* Tutton salt Cs2Fe(SO4)2·6H2O: r2SCAN+U E_form -1.45 eV atom⁻¹
* SrTiNbIr2 [I-4m2]: r2SCAN meta-GGA bulk resistivity times mean free path along the axis where the product is largest 22.2 ×10⁻¹⁶ Ω m²
* ordered CaHf0.5Ti0.5As2 [P2/m]: HSE06 hybrid DFT computed energy gap 0.00 eV
* Ca2PbGeCl8 [P2/m]: r2SCAN+rVV10 electron density-of-states effective mass 1.4 m₀, conduction band effective density of states N_c at room temperature 4.2e+19 cm⁻³, energy separation to the next conduction band 0.39 eV, effective mass of a hole (m*_h) 1.9 m₀, effective hole mass for density of states calculations 3.1 m₀, N_v at room temperature 1.3e+20 cm⁻³